Computed values

compound & space group & system & method & near-Fermi-level density of states (DOS, window half-width ≈ 0.2 eV) [states/eV per atom] \\
\hline
Ca₃Mg₄Sc & P4/mmm & (110)-oriented surface, 8.0 Å film & DFT (PBEsol) & 1.225 \\
Li₂CaGe & Fm-3m & (110)-oriented surface, 11.6 Å film & SCAN+rVV10 & 0.192 \\